DFT results

## electron-induced heterolytic cleavage TiFCl → TiCl⁺ + F⁻ in the gas phase
r2SCAN-D4//ωB97X-D3(BJ) results
remark: not checked against measurements
E$_{th}$ (thermochemical, 0 K): 10.29 eV

## the gas-phase dissociative ionization e⁻ + TeMe(NCO) → Te(NCO)⁺ + CH3 + 2 e⁻
PBE0-D3(BJ)//ωB97X-D3(BJ) results
remark: not checked against measurements
E$_{th}$ (thermochemical, 0 K): 10.90 eV